Simulation summary

r2SCAN predicts that a neutral rubidium vacancy (V_Rb) in rock-salt RbH [Fm-3m, #225] (supercell size: 32 atoms, chemical potential limit: H-rich) has an energy of formation of 2.7 eV.
LDA predicts that a neutral selenium vacancy (V_Se) (site 2 of 3) in TiZrSe3Te [Pm, #6] (24-atom supercell, referenced to the pure elements) (remark: doubtful: it includes the strain energy of another functional's geometry) has an energy of formation of 2.2 eV.
PBE+D3(BJ) predicts that a neutral Sn interstitial in α-SnO [P4/nmm] (32-atom cell, Sn-rich) has an energy of formation of 3.8 eV.
LAK predicts that neutral silicon on the germanium site (Si_Ge) (next to 2 Ge and 2 Si) in Ge2Si [F222, #22] (biaxial ε∥ = -1% in (110) ({100} in cubic indices), 30 atoms/cell, Si-rich chemical potentials) (remark: doubtful: it includes the strain energy of another functional's geometry) has an energy of formation of 0.0 eV.
MACE-MPA-0+D3(BJ) (machine-learned potential) gives a neutral selenium vacancy (V_Se) (next to 1 Hf and 2 Zr) in ZrHf2Se6 [C2/m, #12] (27-atom supercell, referenced to the pure elements) an energy of formation of 2.6 eV.
r²SCAN+rVV10 gives a neutral Mg vacancy (site 3 of 5) in Mg5ZnCdSe7 [Imm2] (28-atom cell, from the pure elements) (remark: doubtful: it includes the strain energy of another functional's geometry) an energy of formation of 4.8 eV.
PBEsol predicts that a neutral tellurium vacancy (V_Te) (site 1 of 2) in mitrofanovite Pt3Te4 (supercell size: 28 atoms, chemical potential limit: Te-rich) (remark: doubtful: it includes the strain energy of another functional's geometry) has an energy of formation of 2.6 eV.
PBEsol predicts that a neutral hydrogen interstitial (H_i) in Ti3Zr2N5 [R-3m, #166] (40-atom supercell, referenced to the pure elements) has an energy of formation of 1.7 eV.
rev-vdW-DF2 predicts that a neutral cesium interstitial (Cs_i) in beta-pyrochlore Os2CsO6 (36-atom supercell, referenced to the pure elements) (remark: doubtful: it includes the strain energy of another functional's geometry) has an energy of formation of 0.9 eV.
r2SCAN predicts that neutral gallium on the arsenic site (Ga_As) in zinc-blende GaAs (supercell size: 32 atoms, chemical potential limit: As-rich) (remark: doubtful: it includes the strain energy of another functional's geometry) has an energy of formation of 3.4 eV.
PET-OMat-S (machine-learned potential) predicts that a neutral Ag vacancy in Mg6AuAg [P4/mmm] (32-atom cell, from the pure elements) has an energy of formation of 1.1 eV.
r²SCAN+SOC predicts that a neutral Hf vacancy in HfPtSi [Pnma] (24-atom cell, from the pure elements) (remark: doubtful: it includes the strain energy of another functional's geometry) has an energy of formation of 3.4 eV.
MACE-MPA-0 (machine-learned potential) gives a neutral lithium interstitial (Li_i) in Zn3MgO4 [P3m1, #156] (32-atom supercell, referenced to the pure elements) an energy of formation of 0.1 eV.
r2SCAN predicts that a neutral Zn vacancy (site 2 of 2) in ZnTe [P63mc] (32-atom cell, Te-rich) (remark: doubtful: it includes the strain energy of another functional's geometry) has an energy of formation of 1.3 eV.
PBE gives a neutral carbon interstitial (C_i) in rock-salt InN [Fm-3m, #225] (supercell size: 32 atoms, chemical potential limit: In-rich) an energy of formation of 3.6 eV.
PET-OMAD-S+D3(BJ) (machine-learned potential) gives a neutral Se vacancy (site 1 of 3) in Sn4Se5S3 [Cm] (24-atom cell, from the pure elements) an energy of formation of 1.5 eV.